At the LDA (VWN) level, the (001) orthorhombic Al<sub>6</sub>CoRh<sub>2</sub>Ru<sub>3</sub> surface (Immm, no. 71) (t<sub>film</sub> = 18.8 Å) shows a density of states within about 0.2 eV of the Fermi level of 0.460 states/eV per atom. At the PBEsol level, hexagonal C<sub>2</sub>SeTeZr<sub>4</sub> (P-6m2, no. 187) shows a density of states within about 0.2 eV of the Fermi level of 0.220 states/eV per atom, a shear modulus (Hill average) of 106.6 GPa, a Young's modulus (Hill average) of 260.7 GPa, an elastic constant C11 of 273.2 GPa, an elastic constant C12 of 83.29 GPa and an elastic constant C13 of 102.1 GPa. According to GAM, the (10-10) hexagonal Ag<sub>5</sub>Au surface (P-62m, no. 189) (t<sub>film</sub> = 17.1 Å) (remark: doubtful) has a density of states within about 0.2 eV of the Fermi level of 0.255 states/eV per atom. At the r2SCAN level, the (001) monoclinic AsAuTe surface (C2/m, no. 12) (t<sub>film</sub> = 13.1 Å) shows a density of states within about 0.2 eV of the Fermi level of 0.121 states/eV per atom. At the r²SCAN+rVV10 level, Ru2AlP (Cmcm) shows a density of states within about 0.2 eV of the Fermi level of 0.315 states/eV per atom. According to PBEsol, tetragonal Al<sub>4</sub>CuRh<sub>5</sub> (P4/mmm, no. 123) has a density of states within about 0.2 eV of the Fermi level of 0.307 states/eV per atom, a shear modulus (Hill average) of 107.7 GPa, a Young's modulus (Hill average) of 276.4 GPa, an elastic constant C11 of 334.0 GPa, an elastic constant C12 of 150.4 GPa and an elastic constant C13 of 154.0 GPa. According to HSE06, the (100) orthorhombic GdPd<sub>2</sub>Si surface (Pnma, no. 62) (t<sub>film</sub> = 11.0 Å) has a density of states within about 0.2 eV of the Fermi level of 0.420 states/eV per atom, a spin polarisation near the Fermi level of -6.58 % and a largest spin moment on one atom of 7.144 μB. According to r2SCAN, the (110) surface of Y5RuCu4 (P4/mmm) (9.6 Å film) has a density of states within about 0.2 eV of the Fermi level of 0.787 states/eV per atom. At the rVV10 level, BaIrCu (C2/m) shows a density of states within about 0.2 eV of the Fermi level of 0.401 states/eV per atom. According to v2-sregTM, the (100) tetragonal As<sub>2</sub>FeRhSr surface (I-4m2, no. 119) (t<sub>film</sub> = 7.9 Å) has a density of states within about 0.2 eV of the Fermi level of 0.444 states/eV per atom, a spin polarisation near the Fermi level of 7.10 % and a largest spin moment on one atom of 2.184 μB. At the r2SCAN level, tetragonal AgAl<sub>3</sub>Y<sub>4</sub> (P4/mmm, no. 123) shows a density of states within about 0.2 eV of the Fermi level of 0.553 states/eV per atom. At the r2SCAN level, the (110) orthorhombic Ag<sub>2</sub>Al<sub>8</sub>Cu<sub>3</sub> surface (Cmmm, no. 65) (t<sub>film</sub> = 13.7 Å) shows a density of states within about 0.2 eV of the Fermi level of 0.308 states/eV per atom. At the HISS level, a (100)-cut slab of AlCaGa<sub>2</sub>Mg (around 11 angstroms thick, outermost aluminum swapped out for indium) shows a density of states within about 0.2 eV of the Fermi level of 0.317 states/eV per atom. At the HSE06 level, the (110) tetragonal Ag<sub>4</sub>Zr surface (I4/m, no. 87) (t<sub>film</sub> = 9.2 Å) shows a density of states within about 0.2 eV of the Fermi level of 0.478 states/eV per atom. According to LDA, a (10-11)-cut slab of MgZr<sub>2</sub> (around 14 angstroms thick, outermost magnesium swapped out for calcium) has a density of states within about 0.2 eV of the Fermi level of 1.112 states/eV per atom. At the r2SCAN level, the (100) tetragonal InPd<sub>7</sub> surface (I4/mmm, no. 139) (t<sub>film</sub> = 5.9 Å) shows a density of states within about 0.2 eV of the Fermi level of 1.317 states/eV per atom. According to optPBE-vdW, tetragonal CoCrMn<sub>2</sub> (P4/mmm, no. 123) (remark: doubtful) has a density of states within about 0.2 eV of the Fermi level of 0.462 states/eV per atom, a mean Fermi velocity of 2.583 10⁵ m/s, a spin polarisation near the Fermi level of 33.00 % and a largest spin moment on one atom of 2.343 μB. According to HSE06, a (11-20)-cut slab of Al<sub>2</sub>MgPt<sub>4</sub>Y (thickness ≈ 9 Å, indices referred to the ordered cell, Cd substituted for the outermost Mg) has a density of states within about 0.2 eV of the Fermi level of 0.346 states/eV per atom. According to PBEsol, a (001)-cut slab of In<sub>2</sub>Zr (around 14 angstroms thick, outermost indium swapped out for zinc) has a density of states within about 0.2 eV of the Fermi level of 0.552 states/eV per atom. According to HSE06, the (11-20) hexagonal C<sub>2</sub>GaGeMo<sub>4</sub> surface (P-6m2, no. 187) (t<sub>film</sub> = 7.7 Å) has a density of states within about 0.2 eV of the Fermi level of 0.393 states/eV per atom. At the r2SCAN level, the (001) tetragonal MoO<sub>6</sub>V<sub>2</sub> surface (P4<sub>2</sub>/mnm, no. 136) (t<sub>film</sub> = 16.5 Å) shows a density of states within about 0.2 eV of the Fermi level of 0.272 states/eV per atom and a spin polarisation near the Fermi level of 99.87 %. According to r2SCAN, the (110) tetragonal Ge<sub>2</sub>Si<sub>2</sub>TaW surface (P4/mmm, no. 123) (t<sub>film</sub> = 11.6 Å) (remark: doubtful) has a density of states within about 0.2 eV of the Fermi level of 0.544 states/eV per atom. According to OFR2, tetragonal Ag<sub>2</sub>Cu<sub>5</sub> (I4/mmm, no. 139) has a density of states within about 0.2 eV of the Fermi level of 0.296 states/eV per atom. According to PBEsol, the (100) tetragonal MoNZr surface (P4/nmm, no. 129) (t<sub>film</sub> = 11.2 Å) has a density of states within about 0.2 eV of the Fermi level of 0.632 states/eV per atom. According to r2SCAN, the (010) monoclinic GaNi<sub>4</sub>Ta surface (C2/m, no. 12) (t<sub>film</sub> = 15.5 Å) has a density of states within about 0.2 eV of the Fermi level of 0.634 states/eV per atom. According to LDA, the (110) tetragonal InZnZr<sub>2</sub> surface (P4/mmm, no. 123) (t<sub>film</sub> = 6.4 Å) (remark: doubtful) has a density of states within about 0.2 eV of the Fermi level of 1.080 states/eV per atom. At the LDA level, a (110)-cut slab of C<sub>5</sub>Ti<sub>6</sub> (with a thickness of about 9 Å) shows a density of states within about 0.2 eV of the Fermi level of 0.422 states/eV per atom. According to PBEsol, the (001) monoclinic AlO<sub>4</sub>W surface (P2<sub>1</sub>/c, no. 14) (t<sub>film</sub> = 10.0 Å) has a density of states within about 0.2 eV of the Fermi level of 0.436 states/eV per atom. At the r²SCAN+SOC level, the (10-10) hexagonal Ga<sub>3</sub>Rh<sub>2</sub>RuSc<sub>3</sub> surface (P-62m, no. 189) (t<sub>film</sub> = 18.9 Å) shows a density of states within about 0.2 eV of the Fermi level of 0.601 states/eV per atom. At the r2SCAN level, the (001) orthorhombic neptunium surface (Pnma, no. 62) (t<sub>film</sub> = 5.9 Å) shows a density of states within about 0.2 eV of the Fermi level of 2.291 states/eV per atom. According to PBEsol, tetragonal Co<sub>2</sub>HfSc (P4/mmm, no. 123) has a density of states within about 0.2 eV of the Fermi level of 0.564 states/eV per atom, a mean Fermi velocity of 4.109 10⁵ m/s, a spin polarisation near the Fermi level of 15.08 %, a shear modulus (Hill average) of 68.72 GPa, a Young's modulus (Hill average) of 177.2 GPa and an elastic constant C11 of 251.5 GPa. According to HSE06, tetragonal CuPt<sub>3</sub> (P4/mmm, no. 123) has a density of states within about 0.2 eV of the Fermi level of 0.974 states/eV per atom and a mean Fermi velocity of 4.555 10⁵ m/s.